Calculated properties

* wurtzite AlN (P63mc), Hf on Al's site next to Hf on Al's site, charge -1, spin 1/2, about Cs symmetry, nucleus: Al with 4 N at 1.85 to 1.91 Å, 3.34 Å from the atom with the most spin, mean of 2 alike: HSE06 hybrid DFT (remark: the isotropic part lacks core polarization) isotropic ²⁷Al hyperfine coupling a 4.29 MHz, axial ²⁷Al hyperfine coupling b (A∥ = a + 2b) 0.29 MHz
* α-Al2O3 (R-3c), La on Al's site next to Y on Al's site, charge -1, spin 1/2, about C1 symmetry, nucleus: Al with 6 O at 1.80 to 1.99 Å, 4.72 Å from the atom with the most spin: DD-PBE0 on HSE06 geometries (remark: the isotropic part lacks core polarization) isotropic ²⁷Al hyperfine coupling a 47.0 MHz, axial ²⁷Al hyperfine coupling b (A∥ = a + 2b) 1.60 MHz